{"compound": "Ti2NiAl3", "space_group": "R-3m", "method": "r²SCAN", "elastic tensor component C33 [GPa]": 288.4, "elastic tensor component C44 [GPa]": 100.8, "isotropic Poisson ratio (VRH)": 0.200, "speed of sound (longitudinal, polycrystalline) [km/s]": 7.931, "isotropic aggregate VS [km/s]": 4.855, "θD from elastic constants [K]": 651.4}